step from cyclo[C(CHC)CHCHCHCH]* and O* (initial state) to cyclo[C(CHC)CCHCHCH]* and OH* (final state) on the Ir(111) facet by harmonic transition-state theory on r²SCAN+rVV10//rev-vdW-DF2 (remark: the same calculation in rev-vdW-DF2 missed its lab check on barriers; the barrier may be too low, as DFT didn't follow the whole path) => log10 of the site-normalized forward rate constant in s⁻¹ at unit coverages, 200 °C -2.3, log10 of the site-normalized forward rate constant in s⁻¹ at unit coverages, 300 °C 0.4, log10 of the site-normalized forward rate constant in s⁻¹ at unit coverages, 400 °C 2.3, base-10 logarithm of the per-site reverse rate constant in s⁻¹ at 300 °C and unit coverages 6.8
zinc-blende silicon carbide, interstitial W atom (W_i), Δμi = 0 for all elements, relative to the elemental phases by rev-vdW-DF2 with HSE06 band edges (remark: a lower state may be missing; not checked against measurements) => formation energy for EF in the middle of the band gap 9.87 eV, most stable charge state with the Fermi level at midgap 1 e
gas-phase ion-pair formation e⁻ + Mo(C4H6)(CO) → Mo(CO)⁻ + 1,3-C4H6⁺ + e⁻, ligand: butadiene by CCSD(T)//ωB97X-D3(BJ) (remark: not checked against measurements; some of this molecule's thresholds have a large triples correction; a ground state's spin is unsure) => thermodynamic threshold energy at 0 K 11.04 eV
the reaction BBB* → B2* + B* on Al/Ir-terminated IrAl(110) by optB88-vdW//rev-vdW-DF2 (remark: the same calculation in rev-vdW-DF2 missed its lab check) => Ea from the adsorbed reactant 1.21 eV
zinc oxide, vacancy on the O sublattice adjacent to O-site N (V_O–N_O), charge -1, Cs symmetry, local vibrational mode: the 2nd highest of 3, mainly a stretch of Zn-N by r²SCAN => mode kinetic energy fraction on the defect N 0.83, fraction of the mode's kinetic energy on a Zn atom 1.92 Å from the defect's N atom 0.05, angle between the c axis and the displacement of the defect N atom 86 °
monoclinic (P21/c) ZrO2 with Al on 3.12% of the cation sites and Ta on 3.12% of the cation sites, stress-free, one quasi-random Zr30AlTaO64 cell by HSE06 on r²SCAN+rVV10 geometries (remark: not checked against measurements) => total energy difference with respect to the polar Pca2_1 polymorph -64.0 meV per formula unit
cleavage of the Ge–O bond in Ge(OH)3-OH by aqueous HCl, extra explicit H2O: 3, etchant: 1 mol/L, preassociated, mechanism: associative by ωB97M-V/SMD//B3LYP-D4 (remark: this method missed its lab check) => Eel(product complex) − Eel(separated reactants) -48.6 kJ mol⁻¹
V_O defect in amorphous In-Ga oxide, In/Ga = 2/1, average over samples by DD-PBE0 + transition-state theory with r²SCAN prefactors (remark: a learned potential made the glass; not checked against measurements) => activation energy of the defect diffusion coefficient, charge +2, 100–400 °C 1.33 eV
In adatom defect in free-standing monolayer MoS2 (2H phase) by HSE06 (remark: such sites, shapes and spins missed their lab check) => total magnetic moment (spin only) in charge state +1 0.0 Bohr magnetons, separation between the In atom and its closest neighbour, S, for q = +1 3.01 Å, h_In above the outer atomic plane (q = +1) 2.38 Å, net Bader charge of In in the +1 charge state 0.81 e, total magnetic moment (spin only) in charge state 0 1 Bohr magnetons, separation between the In atom and its closest neighbour, S, for q = 0 2.92 Å
gas-phase reaction Co(acac)(cod) → Co(acac) + cod, acac: acetylacetonato, cod: 1,5-cyclooctadiene by PBE0-D3(BJ) (remark: a ground state's spin is unsure) => shortest Co-C bond length to the leaving ligand in the reactant 2.037 Å, max. Co-C bond length, leaving ligand in reactant 2.216 Å, total Mayer-Wiberg bond order to the leaving ligand 1.28, Bader fragment charge of the leaving ligand before dissociation -0.19 e, ΔE_elec for dissociation into unrelaxed fragments 276 kJ mol⁻¹
surface decomposition of SiFI* to SiF* + I* on the Si termination of TiSi2(111) in the C54 phase by harmonic transition-state theory on RPBE//rev-vdW-DF2 (remark: the saddle has no imaginary mode on a rigid slab) => log10(kf/s⁻¹) at 200 °C 6.5, log10(kf/s⁻¹) at 300 °C 7.6, log10(kf/s⁻¹) at 400 °C 8.3, base-10 logarithm of the per-site reverse rate constant in s⁻¹ at 300 °C and unit coverages 8.2
N_S defect in freestanding single-layer 2H-WS2 at −2% biaxial strain by r²SCAN+rVV10 (remark: not checked against measurements) => E_f (q = 0) relative to N2 gas and α-S 1.54 eV
amorphous HfO2 with 6.7 F per nm², reaction HfI* + F* + SiI4(g) → HfI2* + SiFI3(g) at a top Hf atom (originally bonded to 5 F and 1 O), 1.19 nm² cell by r²SCAN+rVV10 (remark: not checked against measurements; a state may be metastable; one patch of a glass that a learned potential made; the surface is metastable, as it has a lower form) => reaction energy for uptake of the ligand -0.13 eV
TiO2 in the rutile structure with Er on 1 of the Ti sites and F on 1 of the O sites in 8 formula units, lowest-energy configuration in the search, zero-stress geometry, symmetry Cm, a ≤ b along the parent rutile axes by PBEsol on r²SCAN+rVV10 geometries (remark: not checked against measurements) => average BEC of Ti along a 5.75 e, bb component of the Born effective charge tensor averaged over Ti sites 5.75 e, average dynamical effective charge of titanium in the c direction 6.74 e, average BEC of Er along a 4.26 e, bb component of the Born effective charge tensor averaged over Er sites 4.26 e, average dynamical effective charge of erbium in the c direction 5.04 e
amorphous InGaZnO4 of low density (4.75 g/cm³), nearest metal to an H on metal at an O vacancy holding one H (charge +1) by r²SCAN (remark: such values missed their lab check, which had only other elements; a learned potential made the glass; some sites include a lasting rearrangement of the glass) => 7-site mean of the magnitude of C_Q = eQV_zz/h for In-115 where the atom in question is In 266 MHz, ¹¹⁵In nuclear quadrupole coupling constant C_Q (absolute value, minimum over 7 indium sites) 187 MHz, ¹¹⁵In C_Q magnitude (max. of 7 In sites) 405 MHz, spread (1 s.d.) in the absolute value of the nuclear quadrupole coupling constant C_Q of ¹¹⁵In among 7 sites where the atom is indium 73 MHz
uncovered W(110) surface, reaction RuCp2 → Ru(C5H5)* + C5H5* (dissociative adsorption), 1.13 nm² supercell by r²SCAN+rVV10 => ΔZPE_ads before reaction -0.13 eV, difference in zero-point energy between the product and the separated reactants (product minus reactants) -0.12 eV